Calculated properties

rev-vdW-DF2 gives the Cl adatom on I-precovered, Si-terminated NiSi2(111) (6.1 I/nm²) (1.15 nm² surface supercell) a minimum adsorbate–surface Cl–Si distance of 2.07 angstrom.